[TASK on r2SCAN+rVV10 geometries] vanadium-doped 2H-WSe2 (P63/mmc) at a doping level of 5.0×10²⁰ atoms/cm³ (3.12% W-site substitution), layered bulk crystal, periodic neutral dopants, pristine r2SCAN+rVV10 cell, no SOC (remark: not checked against measurements): Fermi level penetration into the valence band (rigid bands of the pure host, same hole density) = 0.265 eV, D(EF) for rigid bands of the pure host at matched hole density = 4.3e+21 per eV per cm³
[r2SCAN+rVV10] one Cr atom on free-standing monolayer 1T-TiS2 with two S vacancies, one in each face and as close as they can be, where it lands, in a periodic sheet of 46 atoms: electron work function at the surface on the atom's side = 5.21 eV
[PBE0-D3(BJ)//ωB97X-D3(BJ)] dissociative electron ionisation of an isolated TaO(NH2)3 molecule giving neutral Ta(NH2)3, O⁺ and 2 outgoing electrons (remark: not checked against measurements): 0 K thermochemical threshold energy = 22.16 eV
[LAK on r2SCAN geometries] InGaZnO4 (R3m) with Si on 11.1% of the In sites (1.4×10²¹ cm⁻³), crystal with Ga and Zn in separate layers, periodic array of neutral dopants, at the undoped r2SCAN lattice, no spin-orbit coupling (remark: the same calculation in HSE06 missed its lab check): EF − E_VBM = 3.147 eV, doping-induced increase in optical bandgap = 1.180 eV, optical (conductivity) effective mass of electrons = 0.475 m_e, ωp (unscreened) = 1.99 eV
[PBE0-D3(BJ)] gas-phase reaction SiCl3N(CH3)2 → SiCl3N(CH2)(CH3) + H (remark: not checked against measurements): molar reaction enthalpy at 298 K = 377.4 kJ mol⁻¹, molar reaction entropy at 298 K, 1 bar = 133 J/(mol K)
[transition-state theory on PBE0-D3(BJ)] the gas-phase reaction SeH(NCO) → Se + HNCO (remark: not checked against measurements; the products need a change of spin): base-10 logarithm of the high-pressure limiting rate constant (in s⁻¹) at 200 °C = -6.0, base-10 logarithm of the high-pressure limiting rate constant (in s⁻¹) at 300 °C = -2.6, base-10 logarithm of the high-pressure limiting rate constant (in s⁻¹) at 400 °C = -0.2
[HISS] monoclinic HfO2 (space group P21/c), Sn-vacancy pair (Sn_Hf–V_O), O site with Hf coordination number 3 and average bond distance 2.08 Å, supercell moment 1 μB for charge +1, 0 μB for charge 0 (remark: one charge is never the lowest (negative U); such values missed their lab check): E(q = +1, Req of q = 0) − E(q = +1, Req of q = +1) = 1.50 eV, Huang–Rhys factor S for relaxation in charge state +1 from the geometry of charge state 0 = 57, energy of the effective phonon mode at charge +1, 1D configuration coordinate for the +1/0 transition = 23 meV, E(q = 0, Req of q = +1) − E(q = 0, Req of q = 0) = 1.48 eV, Huang–Rhys factor S for relaxation in charge state 0 from the geometry of charge state +1 = 56, energy of the effective phonon mode at charge 0, 1D configuration coordinate for the +1/0 transition = 23 meV
[optB88-vdW//rev-vdW-DF2] reaction Mo(N(CH3)2)3N* → Mo(N(CH3)2)3* + N* on Mo/N-terminated β-Mo2N(001) (remark: this method puts whole depositions too far uphill): ΔE of reaction with adsorbates at infinite separation = -0.06 eV